{"compound": "rutile GeO2 (P42/mnm) doped with F on 2.08% of the O sites (1.5×10²¹ cm⁻³)", "system": "without spin-orbit coupling, periodic arrangement of neutral dopant atoms, undoped bulk r2SCAN cell dimensions", "method": "HSE06 on r2SCAN geometries", "remark": "this method missed its lab check", "E_F relative to the VB edge [eV]": 4.846, "shift of the absorption edge to higher energy [eV]": 1.366, "optical effective mass of electrons m*_opt [mₑ]": 0.462, "intraband plasma frequency [eV]": 2.11}
{"compound": "hafnium-doped Ga2O3 in the α (R-3c) phase (Hf on 6.25% of Ga sites, 2.6×10²¹ Hf atoms per cm³)", "system": "without spin-orbit coupling, periodic arrangement of neutral dopant atoms, undoped bulk r2SCAN cell dimensions", "method": "LAK on r2SCAN geometries", "remark": "the same calculation in HSE06 missed its lab check", "E_F relative to the VB edge [eV]": 5.729, "optical effective mass of electrons m*_opt [mₑ]": 0.588, "intraband plasma frequency [eV]": 2.46}
{"compound": "wurtzite CdS (P63mc) with I on 6.25% of the S sites (1.2×10²¹ cm⁻³)", "system": "periodic array of neutral dopants, at the undoped r2SCAN+rVV10 lattice, no spin-orbit coupling", "method": "r2SCAN", "remark": "the same calculation in HSE06 missed its lab check", "E_F relative to the VB edge [eV]": 2.941, "shift of the absorption edge to higher energy [eV]": 1.511, "optical effective mass of electrons m*_opt [mₑ]": 0.517, "intraband plasma frequency [eV]": 1.82}
{"compound": "cubic SrTiO3 (Pm-3m) with Cl at 4.17% of the O positions and a dopant density of 2.1 × 10²¹ /cm³", "system": "without spin-orbit coupling, periodic arrangement of neutral dopant atoms, undoped bulk r2SCAN cell dimensions", "method": "r2SCAN", "remark": "the same calculation in HSE06 missed its lab check; forms that distort the whole host were lower; the Fermi level is uncertain", "E_F relative to the VB edge [eV]": 2.604}